At the RPBE level, the (130) facet of Ti3NbGaGe7 [C2, No. 5] shows a RPBE molecular adsorption energy of N2 of -0.48 eV. At the DFT (r2SCAN) level, KCo4Al2As2 [P4/mmm, No. 123] shows a net magnetization of 0.00 μB/atom.